Simulation summary

Q: What does transition-state theory on rev-vdW-DF2//r2SCAN+rVV10 (no better than guessing on published processes) give for the initial uptake of RuO4 with no inhibitor on Cu(100), with half a layer of Cl in fourfold hollows (c(2×2)) versus amorphous SiO2 with 4.1 OH per nm² (precursor at 10 Pa) (remark: this method missed its lab check on sticking probabilities; first steps on ideal surfaces, not a film's selectivity; one patch of a glass that a learned potential made; the limits are for a further step that takes 1 s or no time; the slab has a lower form; this approach missed its lab check on selectivity; uptake on Cl-covered Cu is rough)?
A: The lower limit of the decadic logarithm of the Cl-covered Cu/SiO2 uptake rate ratio at 150 °C is -5.8, the lower limit of the decadic logarithm of the Cl-covered Cu/SiO2 uptake rate ratio at 250 °C is -6.4, the lower limit of the decadic logarithm of the Cl-covered Cu/SiO2 uptake rate ratio at 350 °C is -7.3, the upper bound of log₁₀(r_A/r_B) with A = Cl-covered Cu and B = SiO2 at 150 °C is 12.4, the upper bound of log₁₀(r_A/r_B) with A = Cl-covered Cu and B = SiO2 at 250 °C is 12.3 and the upper bound of log₁₀(r_A/r_B) with A = Cl-covered Cu and B = SiO2 at 350 °C is 12.2.